Calculated properties

Crystal  Symmetry  System  Theory  Result
Bi<sub>2</sub>GeTe<sub>4</sub>  -  two-dimensional crystal  PW91  VBM depth below vacuum 5.3 eV
Fe<sub>4</sub>SnGe<sub>7</sub> (iron tin germanide)  Amm2  under biaxial strain of -2% in the (100) plane  DFT-PBEsol  net magnetic moment μ 0.3 Bohr magnetons per atom